With r2SCAN+D3(BJ)-ATM, we obtain for Al6MoTi (space group C2/m, #12) (remark: doubtful: it includes the strain energy of another functional's geometry) a formation energy from the elements of -0.41 eV/atom.
Calculations on GaIn4Sb4As (space group Imm2, #44) with DFT-r2SCAN yield a formation energy from the elements of -0.24 eV/atom.
With DFT (LDA), we obtain for SnGeSe2 (space group Cmc2_1, #36) a formation energy from the elements of -0.35 eV/atom.
Calculations on Co5ZnO8 (space group F-43m) with DFT-PBEsol yield a formation energy from the elements of -1.21 eV/atom.
With AM05, we obtain for PbSrTl2I6 (space group C2/m, #12) a formation energy from the elements of -1.25 eV/atom.
With optB86b-vdW, we obtain for Pt5S2Se8 (space group P-3m1, #164) (remark: doubtful: it includes the strain energy of another functional's geometry) a formation energy from the elements of -0.39 eV/atom.